Simulation summary

crystal  case  method  remark  result
amorphous In-Ga-Zn oxide (In:Ga:Zn = 10:1:1)  In atom (bonded to 6 O; 2.84 Å from the defect) at interstitial H (charge -1; as a hydroxyl; nearest metals In at 2.6 Å, Ga at 2.7 Å, In at 2.7 Å, In at 2.7 Å and In at 2.8 Å)  r2SCAN  not checked against measurements; a learned potential made the glass; it may ionize in a larger cell; metals trap two of the electrons, and in HSE06 such forms are almost never as stable as charge +1; without the cell's charged background, about 0.2 eV higher per unit of positive charge; with the core hole its sign may differ  initial-state contribution to the In 1s binding energy shift from the average over In atoms in the defect-free film -0.39 eV; initial-state indium 1s core-electron binding energy minus that of the same atom without the defect -0.03 eV
amorphous In-Ga-Zn-O (In:Ga:Zn = 3:1:2)  In atom (neighbours O at 2.05, 2.06, 2.19, 2.30 and 2.32 Å; nearest metal Zn at 2.94 Å), no defects, quench #1  r2SCAN  not checked against measurements; a learned potential made the glass  initial-state contribution to the In 1s binding energy shift from the average over In atoms in the defect-free film 0.31 eV
amorphous In-Ga-Zn oxide (In:Ga:Zn = 4:2:3)  In atom (bonded to 6 O; 3.73 Å from the defect) at an O vacancy holding two H (charge +2; as one H on metal and a hydroxyl; the missing O was bonded to 2 In and 2 Ga; nearest metals Ga at 1.8 Å, Ga at 2.2 Å, In at 2.4 Å, In at 2.5 Å and Zn at 3.5 Å)  r2SCAN  not checked against measurements; a learned potential made the glass; without the cell's charged background, about 0.2 eV higher per unit of positive charge; with the core hole its sign may differ  initial-state contribution to the In 1s binding energy shift from the average over In atoms in the defect-free film 0.17 eV; initial-state indium 1s core-electron binding energy minus that of the same atom without the defect -0.09 eV
InGaZnO4 quenched into the amorphous state at 270 K ps⁻¹  In atom (with a share of the trapped electrons; neighbours O at 2.10, 2.11, 2.17 and 2.18 Å; nearest metal In at 2.86 Å; 2.38 Å from the defect) at an O vacancy holding one H (charge -1; as H on metal; the missing O was bonded to 2 In and 1 Ga; nearest metals In at 1.8 Å, Ga at 2.1 Å, In at 2.4 Å, In at 3.5 Å and Ga at 3.5 Å)  r2SCAN  not checked against measurements; a learned potential made the glass; it may ionize in a larger cell; metals trap two of the electrons, and in HSE06 such forms are almost never as stable as charge +1; without the cell's charged background, about 0.2 eV higher per unit of positive charge; with the core hole its sign may differ  initial-state contribution to the In 1s binding energy shift from the average over In atoms in the defect-free film -0.10 eV; initial-state indium 1s core-electron binding energy minus that of the same atom without the defect 0.13 eV
amorphous In-Ga-Zn-O (In:Ga:Zn = 5:1:6)  In atom (bonded to 5 O and 1 H; to 6 O without the defect; 2.00 Å from the defect) at interstitial H (charge -1; as H on metal; nearest metals In at 1.9 Å, In at 2.0 Å, In at 2.2 Å, Zn at 2.9 Å and In at 3.5 Å)  r2SCAN  not checked against measurements; a learned potential made the glass; usually not the lowest form at this charge; includes a lasting rearrangement of the glass; without the cell's charged background, about 0.2 eV higher per unit of positive charge; with the core hole its sign may differ  initial-state contribution to the In 1s binding energy shift from the average over In atoms in the defect-free film -0.02 eV; initial-state indium 1s core-electron binding energy minus that of the same atom without the defect 0.27 eV
amorphous In-Ga-Zn-O (In:Ga:Zn = 4:1:1)  In atom (bonded to 5 O; 2.76 Å from the defect) at interstitial H (charge +1; as a hydroxyl; nearest metals In at 2.4 Å, In at 2.8 Å, In at 2.8 Å, In at 2.9 Å and Ga at 3.0 Å)  r2SCAN  not checked against measurements; a learned potential made the glass; without the cell's charged background, about 0.2 eV higher per unit of positive charge; with the core hole its sign may differ  initial-state contribution to the In 1s binding energy shift from the average over In atoms in the defect-free film 0.24 eV; initial-state indium 1s core-electron binding energy minus that of the same atom without the defect -0.02 eV
amorphous oxide of In and Zn in the atomic ratio 1:1  In atom (neighbours O at 2.10, 2.18, 2.18, 2.19, 2.27 and 2.42 Å; nearest metal In at 3.23 Å; 3.53 Å from the defect) at an O vacancy (charge +2; the missing O was bonded to 3 In and 1 Zn; nearest metals In at 2.1 Å, Zn at 2.5 Å, In at 2.6 Å, In at 2.6 Å and In at 3.5 Å)  r2SCAN  not checked against measurements; a learned potential made the glass; includes a lasting rearrangement of the glass; without the cell's charged background, about 0.2 eV higher per unit of positive charge; with the core hole its sign may differ  initial-state contribution to the In 1s binding energy shift from the average over In atoms in the defect-free film -0.29 eV; initial-state indium 1s core-electron binding energy minus that of the same atom without the defect -0.53 eV
In2O3 in the amorphous phase  In atom (bonded to 6 O; to 5 O without the defect; 2.49 Å from the defect) at interstitial H (charge -1; as a hydroxyl; nearest metals In at 2.2 Å, In at 2.4 Å, In at 2.5 Å, In at 3.0 Å and In at 3.4 Å)  r2SCAN  not checked against measurements; a learned potential made the glass; it may ionize in a larger cell; metals trap two of the electrons, and in HSE06 such forms are almost never as stable as charge +1; without the cell's charged background, about 0.2 eV higher per unit of positive charge; with the core hole its sign may differ  initial-state contribution to the In 1s binding energy shift from the average over In atoms in the defect-free film -0.28 eV; initial-state indium 1s core-electron binding energy minus that of the same atom without the defect -0.27 eV